Computed values

With GGA-PBE, we obtain for LiPd2Tl (No. 139) a lattice constant a of 4.183 Å and a lattice constant c of 7.603 Å. Measurements on it find a = 4.137, c = 7.318 Å (ternary variant of Al3Ti type).
With PET-OMAD-S (machine-learned potential), we obtain for neutral V_Ag (next to 4 Ca and 8 Sn) in CaHfAg2Sn4 (No. 123) (32-atom cell, from the pure elements) a formation energy of 0.25 eV.
Calculations on ZnSiCS (No. 160) with PBE+D3(BJ) yield a formation energy of 0.26 eV/atom.
With LDA, we obtain for a two-dimensional crystal of Sb2SSeTe (No. 160) (1 layer) (remark: doubtful) an electron affinity of 5.01 eV.
With r²SCAN, we obtain for NbWCN (Pmm2) a density of states within about 0.4 eV of the Fermi level of 0.110 states/eV per atom.
Calculations on a neutral Ti vacancy in Hf3Ti2Ga3 (P63/mcm) (32-atom cell, from the pure elements) with LDA yield a formation energy of 3.02 eV.
With MACE-MPA-0 (machine-learned potential), we obtain for the (001) surface of MnP-type PdSi (Pnma) (12.2 Å film) a surface energy of 1.47 J/m2.
With MACE-MPA-0 (machine-learned potential), we obtain for ordered Mg0.5Zn0.5Se (No. 186) (remark: without LO-TO splitting) a highest zone-center phonon of 314 cm-1.